Simulation summary

Within DFT-HSE06, triclinic AlGa3P2As2 in #2 is found to have a hole mass (harmonic mean over directions) of 0.237 m_e and an energy of mixing from Ga2PAs and Al2PAs in the P21/m structure of -5.388 meV/atom.
the hexagonal BaCrS3(10-10) surface in #194 (17.1 Å slab) was studied in DFT-PBEsol, where its net moment equals 0.36 μB per atom.